{"compound": "MoSi2", "space_group": "I4/mmm", "system": "Mo vacancy", "method": "PBEsol", "remark": "the same calculation in r2SCAN missed its lab check on diffusion in compounds; a lower path may exist; uses lower magnetic states in which it wasn't relaxed; may not be converged with the cell's size", "Ea for diffusion in the a–b plane, formation energy included, stoichiometric material at 300 °C [eV]": 7.95, "Ea of diffusion along [001], formation energy included, stoichiometric material at 300 °C [eV]": 9.65}